First-principles data

Crystal	Space group	System	Method	Remark	Result
InSr6Zn	C2/m	potassium replacing strontium (12-fold site), 1 out of 24	r²SCAN	-	substitution energy 0.4 eV
Al5NiY	P4/mmm	-	r2SCAN+rVV10	-	average DOS within approximately ±0.4 eV of the Fermi level 0.299 states/eV per atom
SiTi3	Pm-3n	niobium replacing titanium, 1 out of 24	HSE06	doubtful: the cells may differ in a second way, such as a distortion that only some of them made, so their differences needn't come from the stated change	substitution energy -0.3 eV
Al5Ni3Pt2	P2/m	(110) surface plane, 5.4 Å slab	PBEsol	-	E_surf 2.0 J m⁻²